Calculated properties

Zn3Cd2MgO6 (No. 6), neutral Zn antisite on the Cd site (ZnCd) (site 1 of 2), 24-atom simulation cell, with respect to the elemental phases; r2SCAN+D3(BJ); formation energy -1.03 eV
Pb3SnSSe3 (Pmm2), neutral Se vacancy (site 3 of 3), 32-atom cell, from the pure elements; MS2 (remark: doubtful: it includes the strain energy of another functional's geometry); formation energy 2.16 eV
HfGe4SiN8 (No. 160), neutral missing Ge atom (VGe) (6-fold site), 28-atom simulation cell, with respect to the elemental phases; PBEsol; formation energy 6.35 eV
Ga8P2As3Sb3 (No. 6), neutral Ga antisite on the P site (GaP) (site 1 of 2), 32-atom simulation cell, with respect to the elemental phases; r2SCAN+SOC (remark: doubtful: it includes the strain energy of another functional's geometry); formation energy 1.60 eV
In6Ti5 (No. 71), neutral missing Ti atom (VTi) (site 3 of 3), 33-atom supercell, Ti-rich conditions; HSE06 (remark: doubtful: it includes the strain energy of another functional's geometry); formation energy 1.76 eV
NbHf6C7 (No. 166), neutral missing C atom (VC) (site 4 of 4), 42-atom simulation cell, with respect to the elemental phases; HSE06 (remark: doubtful: it includes the strain energy of another functional's geometry); formation energy 1.07 eV
ZnCd3STe3 (No. 38), neutral missing Zn atom (VZn), 32-atom simulation cell, with respect to the elemental phases; SOGGA (remark: doubtful: it includes the strain energy of another functional's geometry); formation energy 1.60 eV
TiZrThO6 (No. 8), neutral missing Th atom (VTh), 36-atom simulation cell, with respect to the elemental phases; OFR2 (remark: doubtful: it includes the strain energy of another functional's geometry); formation energy 18.26 eV